1. As replacing Si near the interface of Si4O5N2 on Si(001), a-Si4O5N2 side, 1.6 Å from interface 2, local coordination 1 N + 3 O: HSE06 (remark: one site in one model; includes a wider rearrangement of the stack; not converged with the cell's size; this method missed its lab check; includes rebonding) E − Ev of Si for the vertical 0 → +1 transition -0.04 eV, reorganisation energy released in charge state +1 after vertical charge transition from 0 0.67 eV, 1D configuration coordinate offset ΔQ, charge states +1/0 19.3 amu^½ Å